DFT results

compound	space group	method	result
C<sub>13</sub>H<sub>13</sub>ClN<sub>2</sub>O<sub>2</sub>	No. 4	r2SCAN+rVV10	electron mass parallel to the b-axis 2.3 m₀; electron effective mass at 3° from the a axis 6.2 m₀; conduction-band effective mass at 3° from the normal to the (001) plane 31 m₀
C<sub>12</sub>H<sub>11</sub>N<sub>3</sub>O<sub>2</sub>	No. 2	r2SCAN+rVV10	electron effective mass at 8° from the b axis 4.3 m₀; electron effective mass m<sub>e</sub>* at 23° to [101] 6.4 m₀; electron effective mass m<sub>e</sub>* at 8° to [10−1] 23 m₀
Cs<sub>2</sub>SnIBr<sub>5</sub>	No. 107	r2SCAN+rVV10	conduction-band effective mass parallel to the ab plane 0.39 m₀; electron effective mass along the c axis 0.30 m₀
Ni<sub>2</sub>Mn<sub>3</sub>Sb(PO<sub>4</sub>)<sub>6</sub>	No. 1	r2SCAN+U	electron effective mass m<sub>e</sub>* at 15° to [10−1] 1.8 m₀; electron effective mass m<sub>e</sub>* at 16° to [101] 2.5 m₀; m<sub>e</sub>* at 3° from the (010) plane normal 8.0 m₀
SrLa<sub>2</sub>O<sub>4</sub>	No. 62	DFT (r2SCAN)	electron effective mass along the c axis 0.93 m₀; electron effective mass m<sub>e</sub>* along the a direction 1.4 m₀; electron mass parallel to the b-axis 1.7 m₀
ScPaSe4	C2/m	r2SCAN+rVV10	electron mass parallel to the b-axis 2.5 m₀; effective electron mass at 2° to the c direction 6.5 m₀
ordered RbAuSe<sub>0.5</sub>S<sub>0.5</sub>	No. 38	r2SCAN+rVV10	electron effective mass m<sub>e</sub>* along the a direction 0.27 m₀; electron effective mass along the c axis 0.41 m₀; electron mass parallel to the b-axis 1.0 m₀
Rb<sub>2</sub>VO(P<sub>2</sub>O<sub>7</sub>)	No. 62	r2SCAN+U	electron effective mass along the c axis 12 m₀; electron mass parallel to the b-axis 14 m₀; electron effective mass m<sub>e</sub>* along the a direction 24 m₀
C<sub>11</sub>H<sub>10</sub>BF<sub>2</sub>IN<sub>2</sub>	No. 2	r2SCAN+rVV10	electron effective mass at 17° from the a axis 6.8 m₀; m<sub>e</sub>* at 13° from the (010) plane normal 16 m₀; conduction-band effective mass at 18° from the normal to the (001) plane 23 m₀
Ca3BrCl5	Cmmm	r2SCAN+rVV10	electron effective mass along the c axis 0.62 m₀; electron mass parallel to the b-axis 1.1 m₀; electron effective mass m<sub>e</sub>* along the a direction 1.4 m₀
K<sub>3</sub>TlBr<sub>4</sub>	No. 139	r2SCAN+rVV10	conduction-band effective mass parallel to the ab plane 0.36 m₀; electron effective mass along the c axis 2.1 m₀
FeSbF<sub>4</sub>	No. 12	r2SCAN+U	electron mass parallel to the b-axis 0.091 m₀; electron effective mass along the c axis 4.3 m₀; effective mass of electrons normal to the (100) plane 33 m₀
NiCl<sub>2</sub>F<sub>2</sub>	No. 127	r2SCAN+U+rVV10	conduction-band effective mass parallel to the ab plane 0.66 m₀; electron effective mass along the c axis 9.4 m₀
CsNa2WBr8	P-1	r2SCAN+U+rVV10	electron effective mass m* along a direction tilted 4° from the reciprocal axis a* 1.2 m₀; conduction-band effective mass at 18° from the normal to the (001) plane 4.0 m₀; electron effective mass at 17° from the b axis 35 m₀
AuHI	No. 69	r2SCAN+rVV10	electron effective mass m<sub>e</sub>* along the a direction 0.32 m₀; electron effective mass along the c axis 0.50 m₀; electron mass parallel to the b-axis 1.1 m₀
C<sub>8</sub>H<sub>8</sub>Br<sub>2</sub>CoN<sub>2</sub>S<sub>2</sub>	No. 15	r2SCAN+rVV10	effective mass of electrons normal to the (100) plane 2.4 m₀; electron effective mass along the c axis 5.8 m₀
Cs4Rb3AgF8	C2/m	DFT (r2SCAN)	electron effective mass m<sub>e</sub>* at 12° to [10−1] 0.62 m₀; electron mass parallel to the b-axis 0.65 m₀; electron effective mass m<sub>e</sub>* at 24° to [101] 0.69 m₀
Na<sub>2</sub>FeGeCl<sub>6</sub>	No. 1	r2SCAN+U	electron effective mass m<sub>e</sub>* at 25° to [1−11] 3.8 m₀; electron effective mass at 13° from the b axis 6.8 m₀; electron effective mass m* along a direction tilted 15° from the reciprocal axis a* 8.8 m₀
hexagonal neodymium orthophosphate	-	DFT (r2SCAN)	conduction-band effective mass parallel to the ab plane 0.91 m₀; electron effective mass along the c axis 0.82 m₀
iron(III) oxybromide (FeOBr)	No. 59	r2SCAN+U+rVV10	electron effective mass m<sub>e</sub>* along the a direction 0.89 m₀
C<sub>11</sub>H<sub>10</sub>N<sub>4</sub>O<sub>3</sub>S<sub>2</sub>	No. 2	r2SCAN+rVV10	electron effective mass along [10−1] 3.0 m₀; electron effective mass m<sub>e</sub>* at 27° to [101] 42 m₀
C<sub>14</sub>H<sub>14</sub>CoO<sub>7</sub>	No. 15	r2SCAN+rVV10	electron mass parallel to the b-axis 24 m₀; effective electron mass at 2° to the c direction 28 m₀
KPuTe4	P4/nbm	r2SCAN+rVV10	conduction-band effective mass parallel to the ab plane 3.7 m₀
ordered CsPbI<sub>0.5</sub>Cl<sub>2.5</sub>	No. 38	r2SCAN+rVV10	electron mass parallel to the b-axis 0.12 m₀; electron effective mass m<sub>e</sub>* along the a direction 1.3 m₀; electron effective mass along the c axis 1.9 m₀
ZnScInSe<sub>3</sub>	No. 63	r2SCAN+rVV10	electron effective mass m<sub>e</sub>* along the a direction 0.60 m₀; electron mass parallel to the b-axis 1.0 m₀; electron effective mass along the c axis 3.7 m₀
La2(C3H2O6)3·6H2O	R32	r2SCAN+rVV10	electron effective mass along the c axis 39 m₀
Y(OH)2Br	P21/m	r2SCAN+rVV10	electron effective mass m<sub>e</sub>* at 8° to [101] 0.79 m₀; electron mass parallel to the b-axis 1.2 m₀; electron effective mass m<sub>e</sub>* at 14° to [10−1] 2.5 m₀
Pb<sub>3</sub>(B<sub>3</sub>O<sub>7</sub>)(NO<sub>3</sub>)	No. 62	DFT (r2SCAN)	electron mass parallel to the b-axis 2.0 m₀; electron effective mass along the c axis 9.6 m₀; electron effective mass m<sub>e</sub>* along the a direction 42 m₀
C<sub>13</sub>H<sub>9</sub>BF<sub>2</sub>N<sub>2</sub>S	No. 9	r2SCAN+rVV10	electron mass parallel to the b-axis 3.1 m₀; effective electron mass at 6° to the c direction 3.2 m₀; electron effective mass m* along a direction tilted 6° from the reciprocal axis a* 10 m₀
C<sub>8</sub>H<sub>8</sub>Br<sub>2</sub>	No. 14	r2SCAN+rVV10	electron effective mass m<sub>e</sub>* at 17° to [10−1] 0.44 m₀; electron mass parallel to the b-axis 0.89 m₀; electron effective mass m<sub>e</sub>* at 6° to [101] 13 m₀
LiCrCl4	Imma	r2SCAN+U	electron effective mass m<sub>e</sub>* along the a direction 1.0 m₀; electron mass parallel to the b-axis 3.1 m₀
C<sub>4</sub>H<sub>16</sub>Cl<sub>4</sub>CuN<sub>6</sub>	No. 15	r2SCAN+rVV10	electron effective mass m<sub>e</sub>* along the a direction 38 m₀